crystal & system & method & remark & E_t − E_v (+1/0), 4H-SiC [eV] \\
\hline
C dangling bond (backed by three C, a C on a Si site of the top layer) with added SH near the interface of SiO2 on the polar faces of 4H-SiC (model 4) & interface 1 (SiO2 on the silicon face, (0001), of 4H-SiC), 1.1 Å into the 4H-SiC & r2SCAN & one site in one model; one charge is only metastable; a lower structure may be missing; its depth differs with its charge; the same calculation in HSE06 missed its lab check & -0.28 \\